With RPBE//r2SCAN+rVV10, we obtain for the etch step *Zr + *OH + HI(g) → *Zr-I + H2O(g) (HI turning OH into H2O) on hydroxylated monoclinic ZrO2(-111) slab with 2.3 terminal OH, 2.3 bridging OH and 2.3 H2O per nm² of surface (1.33 nm² slab model) (remark: not checked against measurements) an overall reaction energy (isolated reactants to isolated products) of -0.49 eV, an adsorbed product complex energy with respect to the isolated reactants of -0.89 eV and an E_des of the gaseous product of 0.40 eV. With r2SCAN+rVV10, we obtain for the reaction In(CH3)2* → InCH3* + CH3* (decomposition of an adsorbed fragment; the group's CH3 moves to a surface In atom that is three or more bonds from its site, and its In atom bonds to a surface N atom that is two bonds from its site) at two bonded surface atoms (In-H and N-In(CH3)2) on otherwise clean (10-10)-oriented InN surface (lateral cell area of 1.61 nm²) (remark: not checked against measurements; the initial surface has a lower form; the surface rearranged as it relaxed) a reaction energy, E(products) − E(reactants) of -0.30 eV and a best-site reaction energy to the product, among the sites sampled of -1.00 eV.